We ran ωB97M-V//ωB97X-D3(BJ) on the gas-phase dissociative electron attachment e⁻ + In(MeCp)Me2 → In(MeCp)Me + CH3⁻ (remark: not checked against measurements) and found that its thermochemical threshold at 0 K is 2.49 eV.

We ran r²SCAN-D4//ωB97X-D3(BJ) on the gas-phase dissociative electron attachment e⁻ + InMe(OEt) → InMe⁻ + OEt (remark: not checked against measurements; a structure keeps a stray imaginary mode) and found that its thermochemical threshold at 0 K is 1.58 eV.

When the gas-phase dissociative ionization e⁻ + SeHMe → SeH + CH3⁺ + 2 e⁻ is calculated with B2GP-PLYP-D3(BJ)//ωB97X-D3(BJ) (remark: not checked against measurements), the thermochemical threshold at 0 K is 12.34 eV.

When the gas-phase dissociative ionization e⁻ + GeCl3(NHMe) → GeCl2(NHMe)⁺ + Cl + 2 e⁻ is calculated with r²SCAN-D4//ωB97X-D3(BJ) (remark: not checked against measurements), the thermochemical threshold at 0 K is 11.31 eV.

When the gas-phase ion-pair formation e⁻ + SbCl3(NH3) → SbCl2(NH3)⁺ + Cl⁻ + e⁻ is calculated with B2GP-PLYP-D3(BJ)//ωB97X-D3(BJ) (remark: not checked against measurements), the thermochemical threshold at 0 K is 6.39 eV.

We ran ωB97M-V//ωB97X-D3(BJ) on the reaction TiFCl2(g) + e⁻ → TiFCl⁻(g) + Cl(g) (remark: not checked against measurements; a ground state's spin is unsure) and found that its thermochemical threshold at 0 K is 3.38 eV.

We ran r²SCAN-D4//ωB97X-D3(BJ) on the gas-phase dissociative ionization e⁻ + n-C6H14 → CH3CH2CH2CH2CH2⁺ (rearranged) + CH3 + 2 e⁻ (parent molecule: hexane) and found that its thermochemical threshold at 0 K is 10.36 eV.

We ran ωB97M-V//ωB97X-D3(BJ) on the reaction CdCl2(g) + e⁻ → CdCl⁺(g) + Cl⁻(g) + e⁻ (remark: not checked against measurements) and found that its thermochemical threshold at 0 K is 8.91 eV.